First-principles data

1. amorphous InGaZnO4 (cooled at 3 K/ps), O atom (bonded to 2 In and 1 Ga; 3.03 Å from the defect) at interstitial H (charge +1; as a hydroxyl; nearest metals In at 2.5 Å, In at 2.7 Å, In at 2.7 Å, Zn at 2.7 Å and Ga at 2.7 Å): r2SCAN (remark: such values missed their lab check; a learned potential made the glass) ¹⁷O quadrupolar coupling constant C_Q 5.71 MHz, quadrupole asymmetry parameter η 0.51
2. GaMe3 adsorbed on α-cristobalite SiO2(101) with 4.9 Si-CH3 per nm², adsorbed without dissociation, 0.61/nm²: r2SCAN+rVV10 energy cost of deforming the surface to its adsorbed geometry 0.03 eV, deformation energy of the adsorbate 0.01 eV, interaction energy between the distorted adsorbate and distorted surface -0.44 eV, non-local dispersion part of the adsorption energy -0.29 eV